Calculated properties

PET-OMAD-S (machine-learned potential) predicts that a (0001)-oriented surface of Au6GeBi2 in P-3m1 (5.8 Å thick) has a surface energy γ of 0.74 J m⁻².
r2SCAN+SOC predicts that a (11-20)-oriented surface of BaCuSi in P-6m2 (6.2 Å thick) has a surface energy γ of 0.78 J m⁻².
rev-vdW-DF2 predicts that the (100) surface of CaAu2GaAl in P4/nmm (8.6 Å film) (remark: doubtful: it includes the strain energy of another functional's geometry) has a surface energy γ of 1.04 J m⁻².
DFT-r2SCAN gives the (100) surface of Ga6PAs5 in C2 (11.9 Å film) a surface energy γ of 0.72 J m⁻².